Calculations on the (100) surface plane of NpAsTe (P4/nmm) (film thickness 6.1 Å) with MACE-MPA-0 (machine-learned potential) yield a surface energy of 0.97 J/m².
Calculations on the (110) surface plane of BaCaZn (C2/m) (film thickness 8.5 Å) with PET-MAD-S 1.6 (machine-learned potential) yield a surface energy of 0.45 J/m².
With HSE06, we obtain for the (110) surface plane of Co$_{2}$CuAl$_{3}$ (P4/mmm) (film thickness 4.0 Å) (remark: doubtful: it includes the strain energy of another functional's geometry) a surface energy of 1.37 J/m².
With HSE06, we obtain for the (11-20) surface of Sn2Ge3SeTe4 (R3m) (4.3 Å film) a surface energy of 0.16 J/m².
Calculations on the (11$\bar{2}$0) surface plane of FeCo$_{3}$Pd$_{2}$ (P3m1) (film thickness 6.5 Å) with r2SCAN yield a surface energy of 1.90 J/m².
Calculations on the (001) surface plane of CrB-type yttrium monosilicide (film thickness 5.7 Å) with r2SCAN yield a surface energy of 1.31 J/m².
Calculations on the (11-20) surface of MgHgBeS3 (P3m1) (7.7 Å film) with MACE-MPA-0 (machine-learned potential) yield a surface energy of 0.18 J/m².
Calculations on the (110) surface plane of ScNiSn (F$\bar{4}$3m) (film thickness 8.6 Å) with LDA yield a surface energy of 1.69 J/m².
With HSE12s, we obtain for the (001) surface of AuCu3Al2 (I41/amd) (11.5 Å film) (remark: doubtful: it includes the strain energy of another functional's geometry) a surface energy of 1.59 J/m².
Calculations on the (100) surface plane of Sc$_{2}$Au$_{2}$Zn$_{3}$ (C2/m) (film thickness 8.8 Å) with PET-OMAD-S (machine-learned potential) yield a surface energy of 1.33 J/m².
With HSE06, we obtain for the (10$\bar{1}$0) surface plane of CsNiI$_{3}$ (P6$_{3}$/mmc) (film thickness 13.7 Å) (remark: not the ground state) a surface energy of 0.07 J/m².
Calculations on the (0001) surface plane of Mg$_{2}$In$_{7}$ (P$\bar{3}$1m) (film thickness 7.3 Å) with PBEsol yield a surface energy of 0.56 J/m².
With mBEEF, we obtain for the (111) surface plane of Co$_{3}$Ni (Pm$\bar{3}$m) (film thickness 4.0 Å) (remark: doubtful: it includes the strain energy of another functional's geometry) a surface energy of 2.18 J/m².
With LDA, we obtain for the (110) surface plane of Ni$_{4}$CuAl$_{3}$ (P4/mmm) (film thickness 8.1 Å) (remark: doubtful: it includes the strain energy of another functional's geometry) a surface energy of 2.04 J/m².
Calculations on the (0001) surface plane of Co$_{2}$Ni$_{3}$Cu (P$\bar{3}$m1) (film thickness 18.2 Å) with MACE-MPA-0 (machine-learned potential) yield a surface energy of 1.73 J/m².
With PBEsol, we obtain for the (110) surface plane of B2 ScZn (Pm$\bar{3}$m) (film thickness 4.7 Å) a surface energy of 1.50 J/m².
With PET-OMat-S (machine-learned potential), we obtain for the (001) surface plane of MgScZr (P4/nmm) (film thickness 13.4 Å) a surface energy of 1.42 J/m².
With PBEsol, we obtain for the (100) surface plane of KNa$_{2}$CrO$_{4}$ (I$\bar{4}$2m) (film thickness 8.6 Å) a surface energy of 0.50 J/m².
Calculations on the (001) surface of Sn4S5 (I4/m) (11.1 Å film) with PET-OMAD-S (machine-learned potential) yield a surface energy of 0.23 J/m².
Calculations on the (100) surface of TiCoPtGa (I-4m2) (9.6 Å film) with PBEsol yield a surface energy of 2.37 J/m².
Calculations on the (10$\bar{1}$0) surface plane of MgCuP (P6$_{3}$mc) (film thickness 3.4 Å) with PBEsol yield a surface energy of 1.23 J/m².
Calculations on the (10$\bar{1}$0) surface plane of CoPt$_{2}$ (P$\bar{6}$2m) (film thickness 6.3 Å) with r2SCAN yield a surface energy of 1.80 J/m².
With r2SCAN, we obtain for the (100) surface plane of lanthanum(III) selenide (La$_{2}$Se$_{3}$) (P2$_{1}$/m) (film thickness 8.2 Å) a surface energy of 0.46 J/m².
With HSE06, we obtain for the (001) surface plane of Au$_{4}$Si (C222$_{1}$) (film thickness 11.7 Å) (remark: doubtful: it includes the strain energy of another functional's geometry) a surface energy of 0.89 J/m².
Calculations on the (11$\bar{2}$0) surface plane of Hf$_{2}$ZrSiC$_{4}$ (P3m1) (film thickness 3.5 Å) with PBEsol yield a surface energy of 1.68 J/m².
With r2SCAN+D3(BJ)-ATM, we obtain for the (110) surface of SrCd2 (Imma) (4.3 Å film) a surface energy of 0.80 J/m².
With LDA, we obtain for the (110) surface of MgCo3Al2 (P4/mmm) (6.1 Å film) (remark: doubtful: it includes the strain energy of another functional's geometry) a surface energy of 2.55 J/m².
Calculations on the (10$\bar{1}$0) surface plane of MgAgCl$_{3}$ (P$\bar{3}$1m) (film thickness 17.0 Å) with LDA (remark: doubtful: it includes the strain energy of another functional's geometry) yield a surface energy of 0.46 J/m².
Calculations on the (010) surface plane of MnCoB$_{2}$ (Pmc2$_{1}$) (film thickness 7.9 Å) with HSE06 (remark: doubtful: it includes the strain energy of another functional's geometry) yield a surface energy of 1.21 J/m².
With HSE06, we obtain for the (11$\bar{2}$0) surface plane of ZnInPS (R3m) (film thickness 12.0 Å) a surface energy of 0.51 J/m².
Calculations on the (11$\bar{2}$0) surface plane of Ti$_{2}$PtNiAl$_{2}$ (P$\bar{6}$m2) (film thickness 4.3 Å) with MACE-MPA-0 (machine-learned potential) yield a surface energy of 1.76 J/m².
Calculations on the (101) surface plane of BaMgAu (P4/nmm) (film thickness 7.9 Å) with HSE06 (remark: doubtful: it includes the strain energy of another functional's geometry) yield a surface energy of 0.59 J/m².